First-principles data

formula  theory  remark  single-path rate of place exchange between adatom and surface atom at 25 °C [s⁻¹]  single-path rate of place exchange between adatom and surface atom at 100 °C [s⁻¹]  single-path rate of place exchange between adatom and surface atom at 250 °C [s⁻¹]  single-path rate of place exchange between adatom and surface atom at 400 °C [s⁻¹]
individual Ir atom on the (110) surface of Cu  transition-state theory on r²SCAN+rVV10  this method missed its lab check on barriers; the adatom is metastable, as it's lower once it enters or rearranges the surface; the prefactor is assumed, and may be tenfold off  6.7e+07  5.4e+08  5.8e+09  2.1e+10
a single Ru adatom on two layers of pseudomorphic Ag on Mo(110)  transition-state theory on PBEsol with r²SCAN+rVV10's prefactor  not checked against measurements; the added element's arrangement is assumed; the prefactor is assumed, and may be tenfold off  0.058  34  47000  2.6e+06
individual Ru atom on the (100) surface of W  transition-state theory on r²SCAN+rVV10  this method missed its lab check on barriers; the slab's magnetism may be an artefact; the prefactor is assumed, and may be tenfold off  4.2e-19  6.4e-13  7.1e-06  0.058
a single Cu adatom on Ta(110) with Ag in a quarter of its top layer  transition-state theory on PBEsol with r²SCAN+rVV10's prefactor  not checked against measurements; the added element's arrangement is assumed; the prefactor is assumed, and may be tenfold off  0.00051  0.69  2500  240000